First-principles data

According to r²SCAN, Dy₂HfS₅ (No. 62) (at T = 300 K) has a κL along a in a single 100 nm grain of 1.6 W/(m·K), a lattice thermal conductivity along the b axis within a single 100 nm grain of 2.3 W/(m·K) and a lattice thermal conductivity along the c axis within a single 100 nm grain of 2.3 W/(m·K).
At the r²SCAN level, La₃SbN₂ (No. 59) (at T = 300 K) shows a κL along a in a single 100 nm grain of 3.1 W/(m·K), a lattice thermal conductivity along the b axis within a single 100 nm grain of 2.3 W/(m·K) and a lattice thermal conductivity along the c axis within a single 100 nm grain of 2.6 W/(m·K).
According to r²SCAN, Ba₂Ag(BO₃)₂ (No. 12) (at T = 600 K) has a κL along a in a single 100 nm grain of 0.86 W/(m·K), a lattice thermal conductivity along the b axis within a single 100 nm grain of 1.9 W/(m·K) and a lattice thermal conductivity along the c axis within a single 100 nm grain of 1.3 W/(m·K).
According to r²SCAN, Li₂ZnGeO₄ (No. 31) (at T = 300 K) has a κL along a in a single 100 nm grain of 14 W/(m·K), a lattice thermal conductivity along the b axis within a single 100 nm grain of 5.2 W/(m·K) and a lattice thermal conductivity along the c axis within a single 100 nm grain of 8.6 W/(m·K).
At the r2SCAN+U level, NiCoF4 (Cmmm) (at 300 K) shows a κL along a in a single 100 nm grain of 7.7 W/(m·K), a lattice thermal conductivity along the b axis within a single 100 nm grain of 7.2 W/(m·K) and a lattice thermal conductivity along the c axis within a single 100 nm grain of 14 W/(m·K).
According to r²SCAN, BaMo₂O₄(PO₄)₂ (No. 14) (at T = 300 K) has a κL along a in a single 100 nm grain of 2.7 W/(m·K), a lattice thermal conductivity along the b axis within a single 100 nm grain of 1.5 W/(m·K) and a lattice thermal conductivity along the c axis within a single 100 nm grain of 1.4 W/(m·K).
According to r²SCAN, ordered Mg₂Ge₀.₅Si₀.₅ (No. 166) (at T = 300 K) has a κL along a in a single 100 nm grain of 5.0 W/(m·K), a lattice thermal conductivity along the b axis within a single 100 nm grain of 5.0 W/(m·K) and a lattice thermal conductivity along the c axis within a single 100 nm grain of 4.4 W/(m·K).
According to r²SCAN, ordered AuGaSe₁.₅S₀.₅ (No. 5) (at T = 300 K) has a κL along a in a single 100 nm grain of 0.65 W/(m·K), a lattice thermal conductivity along the b axis within a single 100 nm grain of 0.65 W/(m·K) and a lattice thermal conductivity along the c axis within a single 100 nm grain of 0.44 W/(m·K).